Simulation summary

| compound | space group | functional | result |
|---|---|---|---|
| Pd3Pt3In2 | Pmmm | DFT (r2SCAN) | density of states at the Fermi level with spin-orbit coupling 0.76 per eV per atom |
| Bi25O35(AsO4) | P1 | DFT (r2SCAN) | density of states at the Fermi level with spin-orbit coupling 0.18 per eV per atom |
| Zr4Ru5Sn | P4/mmm | DFT (r2SCAN) | density of states at the Fermi level with spin-orbit coupling 0.19 per eV per atom |
| PtAuGa2 | C2/m | DFT (r2SCAN) | density of states at the Fermi level with spin-orbit coupling 0.35 per eV per atom |
| Ta3W2Mo | Cmmm | DFT (r2SCAN) | density of states at the Fermi level with spin-orbit coupling 0.74 per eV per atom |
| Y4PdAu3 | Pmm2 | DFT (r2SCAN) | density of states at the Fermi level with spin-orbit coupling 0.64 per eV per atom |
| Ta4W3 | Cm | DFT (r2SCAN) | density of states at the Fermi level with spin-orbit coupling 0.76 per eV per atom; cohesive energy per atom with spin-orbit coupling (SOC) 7.63 eV per atom |
| SrAuGa3 | I4mm | DFT (r2SCAN) | density of states at the Fermi level with spin-orbit coupling 0.34 per eV per atom |
| CsYInTe3 | P21/m | r2SCAN+rVV10 | density of states at the Fermi level with spin-orbit coupling 0.34 per eV per atom |
| Hf2Ga | I4/mcm | DFT (r2SCAN) | density of states at the Fermi level with spin-orbit coupling 0.85 per eV per atom |
| Ca5Al2Sn5 | C2/m | DFT (r2SCAN) | density of states at the Fermi level with spin-orbit coupling 0.18 per eV per atom |
| Sc3HfAu4 | R-3m | DFT (r2SCAN) | density of states at the Fermi level with spin-orbit coupling 0.71 per eV per atom |
| Ag3PtCl6F2 | C2/m | DFT (r2SCAN) | density of states at the Fermi level with spin-orbit coupling 0.23 per eV per atom |
| CaBi | P4/mmm | r2SCAN+rVV10 | density of states at the Fermi level with spin-orbit coupling 0.32 per eV per atom |
| Sc6Ir5Pt | Cmmm | DFT (r2SCAN) | density of states at the Fermi level with spin-orbit coupling 0.35 per eV per atom; cohesive energy per atom with spin-orbit coupling (SOC) 6.21 eV per atom |
| Sc8PtZn2 | C2/m | DFT (r2SCAN) | density of states at the Fermi level with spin-orbit coupling 0.85 per eV per atom; cohesive energy per atom with spin-orbit coupling (SOC) 4.04 eV per atom |